First-principles data

r²SCAN run on Mg-Zr-Al compound MgZr2Al (P4/mmm, No. 123) finished: density = 4.746 g/cm³, mean distance to the nearest neighbour = 3.053 Å, lattice constant a = 4.390 Å, lattice constant c = 4.244 Å, mean distance from the Mg site to its 12 nearest neighbours = 3.070 Å